PBEsol+DMFT gives Co2Al3 (space group P-3m1) (+1% biaxial strain in the (11-20) plane) a max. long-lived d moment (PM state) of 0.175 μ_B, a largest equal-time local magnetic moment of any d shell of 1.339 μ_B and a quasiparticle mass renormalisation of 1.344. PBEsol+DMFT gives α-Sr2VO4 (space group #139) a max. long-lived d moment (PM state) of 0.691 μ_B, a largest equal-time local magnetic moment of any d shell of 1.577 μ_B and a quasiparticle mass renormalisation of 2.139. PBEsol+DMFT predicts that Sr2CoN2O8 (space group #12) (at p = 2 GPa) has a max. long-lived d moment (PM state) of 2.825 μ_B and a largest equal-time local magnetic moment of any d shell of 2.862 μ_B. PBEsol+DMFT gives C14 TaCo2 (+1.5% axial strain in the [11-20] direction) a max. long-lived d moment (PM state) of 0.291 μ_B, a largest equal-time local magnetic moment of any d shell of 1.494 μ_B and a quasiparticle mass renormalisation of 1.375. PBEsol+DMFT predicts that MnCu2 (space group P21/m) has a max. long-lived d moment (PM state) of 3.289 μ_B and a largest equal-time local magnetic moment of any d shell of 3.486 μ_B. PBEsol+DMFT gives NbCoPtAl (space group #216) a max. long-lived d moment (PM state) of 1.104 μ_B, a largest equal-time local magnetic moment of any d shell of 1.717 μ_B and a quasiparticle mass renormalisation of 2.576. PBEsol+DMFT predicts that Mn5CoZn4 (space group #123) has a max. long-lived d moment (PM state) of 3.318 μ_B and a largest equal-time local magnetic moment of any d shell of 3.491 μ_B. PBEsol+DMFT gives TlCdCrBr6 (space group #149) (with the lattice vectors of TlCdCrCl6) a max. long-lived d moment (PM state) of 3.134 μ_B and a largest equal-time local magnetic moment of any d shell of 3.314 μ_B. PBEsol+DMFT predicts that quaternary Heusler CrFeCoGe (space group F-43m) (+1.6% biaxial strain in the (001) plane) has a max. long-lived d moment (PM state) of 2.194 μ_B and a largest equal-time local magnetic moment of any d shell of 2.781 μ_B. PBEsol+DMFT predicts that Nb2N (space group #141) has a max. long-lived d moment (PM state) of 0.080 μ_B, a largest equal-time local magnetic moment of any d shell of 1.667 μ_B and a quasiparticle mass renormalisation of 1.102. PBEsol+DMFT predicts that Ba3MgRh2O8 (space group #164) has a max. long-lived d moment (PM state) of 0.634 μ_B and a largest equal-time local magnetic moment of any d shell of 1.377 μ_B. PBEsol+DMFT predicts that V7Cr (space group #139) has a max. long-lived d moment (PM state) of 0.337 μ_B, a largest equal-time local magnetic moment of any d shell of 2.011 μ_B and a quasiparticle mass renormalisation of 1.329. PBEsol+DMFT gives MoSe2 (space group #11) a max. long-lived d moment (PM state) of 0.061 μ_B, a largest equal-time local magnetic moment of any d shell of 1.734 μ_B and a quasiparticle mass renormalisation of 1.063. PBEsol+DMFT predicts that ScTiPbN (space group #164) (ordered, space group P-3m1, 0% unlike pairs) has a max. long-lived d moment (PM state) of 0.154 μ_B, a largest equal-time local magnetic moment of any d shell of 1.572 μ_B and a quasiparticle mass renormalisation of 1.136. PBEsol+DMFT gives CrAg5 (space group Cmmm) a max. long-lived d moment (PM state) of 4.561 μ_B and a largest equal-time local magnetic moment of any d shell of 4.612 μ_B. PBEsol+DMFT predicts that Cr4PtPdNi2 (space group #65) (at p = 10 GPa) has a max. long-lived d moment (PM state) of 0.462 μ_B, a largest equal-time local magnetic moment of any d shell of 2.100 μ_B and a quasiparticle mass renormalisation of 1.488. PBEsol+DMFT gives Ti3Cu4 (space group #139) ((001) biaxial strain, ε = -2.4%) a max. long-lived d moment (PM state) of 0.388 μ_B, a largest equal-time local magnetic moment of any d shell of 1.702 μ_B and a quasiparticle mass renormalisation of 1.311. PBEsol+DMFT predicts that LiFePb2O6 (space group #87) has a max. long-lived d moment (PM state) of 2.306 μ_B and a largest equal-time local magnetic moment of any d shell of 2.719 μ_B. PBEsol+DMFT gives PtNi4 (space group #87) ((001) biaxial strain, ε = +2.4%) a max. long-lived d moment (PM state) of 0.329 μ_B, a largest equal-time local magnetic moment of any d shell of 1.051 μ_B and a quasiparticle mass renormalisation of 2.056. PBEsol+DMFT gives BaCaMnO4 (space group #42) a max. long-lived d moment (PM state) of 2.945 μ_B and a largest equal-time local magnetic moment of any d shell of 3.151 μ_B. PBEsol+DMFT gives Fe3InSn2 (space group #191) (at p = 16 GPa) a max. long-lived d moment (PM state) of 1.274 μ_B, a largest equal-time local magnetic moment of any d shell of 2.011 μ_B and a quasiparticle mass renormalisation of 3.243. PBEsol+DMFT predicts that Fe6Mn3PdNi2 (space group #123) has a max. long-lived d moment (PM state) of 1.309 μ_B, a largest equal-time local magnetic moment of any d shell of 2.235 μ_B and a quasiparticle mass renormalisation of 2.557. PBEsol+DMFT predicts that Sr2RhPtSi2 (space group #115) (with the lattice vectors of Sr2RhCoSi2) has a max. long-lived d moment (PM state) of 0.000 μ_B, a largest equal-time local magnetic moment of any d shell of 1.145 μ_B and a quasiparticle mass renormalisation of 1.012. PBEsol+DMFT predicts that La2YMn4Sn4 (space group #71) (remark: not the ground state) has a max. long-lived d moment (PM state) of 3.500 μ_B and a largest equal-time local magnetic moment of any d shell of 3.646 μ_B.